Calculated properties

Q: What does r2SCAN+D3(BJ)-ATM give for C6H6N4O2 (P-1) (at 2 GPa) (remark: doubtful)?
A: The hole effective mass (harmonic mean over directions) is 4.345 m_e.

Q: What does PET-MAD-S 1.6 (machine-learned potential) give for RbCuF6 (R-3)?
A: The Voigt–Reuss–Hill shear modulus is 4.49 GPa, the Young's modulus E in the Hill approximation is 12.38 GPa, the elastic stiffness constant C11 is 29.22 GPa, the elastic stiffness constant C12 is 11.09 GPa, the elastic stiffness constant C13 is 8.52 GPa and the elastic stiffness constant C33 is 36.81 GPa.

Q: What does PBEsol give for Pt2Ni3Pb4 (P3m1) (at 3 GPa)?
A: The average DOS within approximately ±0.2 eV of the Fermi level is 0.509 states/eV per atom.

Task: estimate the HSEsol+SOC result for Cd4Sb2Se (I4/mmm).
Answer: average DOS within approximately ±0.2 eV of the Fermi level 0.312 states/eV per atom

Task: estimate the PBEsol+DMFT result for HfGa2-type TiAl2 (+1.5% biaxial strain in the (001) plane, other dimensions held).
Answer: maximum dynamically screened moment of a d shell in the paramagnetic state 0.105 μ_B, maximum short-time (τ = 0) d-shell moment 1.651 μ_B and effective mass enhancement 1.156

Task: estimate the LDA result for C2HgN2S2 (C2/m).
Answer: hole effective mass (harmonic mean over directions) 0.776 m_e

Task: estimate the PBEsol+DMFT result for FeIr2Co (Pmmn).
Answer: maximum dynamically screened moment of a d shell in the paramagnetic state 1.252 μ_B, maximum short-time (τ = 0) d-shell moment 2.133 μ_B and effective mass enhancement 2.029

Task: estimate the HSE06 result for MgLaIrGe2 (I-4m2) (+3.6% uniaxial strain along [001]).
Answer: average DOS within approximately ±0.2 eV of the Fermi level 0.319 states/eV per atom, E(ε) − E(0) 11.63 meV atom⁻¹ and uniaxial tensile stress (negative in compression) 5.133 GPa

Q: What does GFN1-xTB (tight binding) give for Ga4NP2As (Cm) (-3% uniaxial strain along [001])?
A: The E(ε) − E(0) is 5.670 meV atom⁻¹ and the uniaxial tensile stress (negative in compression) is -2.975 GPa.

Q: What does rVV10 give for C18H12Br4 (P-1) (at 4 GPa)?
A: The V/N is 10.4 Å³/atom.

Q: What does HSE06 give for SrAu2GeO4 (I222) (-2% uniaxial strain along [010])?
A: The calculated direct band gap is 2.103 eV, the E(ε) − E(0) is 2.684 meV atom⁻¹ and the uniaxial tensile stress (negative in compression) is -2.403 GPa.

Task: estimate the WC result for GdKSe2 (R-3m).
Answer: highest spin moment of any atom 6.929 μ_B

Task: estimate the WC result for Ba2BO3Br (P321).
Answer: calculated bandgap energy 2.80 eV

Q: What does rMS-RPBEl give for c-Hf3N4 (+3% biaxial strain in the (110) plane)?
A: The E(ε) − E(0) is 19.91 meV atom⁻¹ and the average in-plane stress (tensile positive) is 8.959 GPa.

Task: estimate the r2SCANh result for Cu3AgCd2Si2Se8 (C2).
Answer: calculated direct band gap 1.363 eV

Task: estimate the PET-OMAD-S (machine-learned potential) result for NbMo6 (Fmmm).
Answer: B0 242 GPa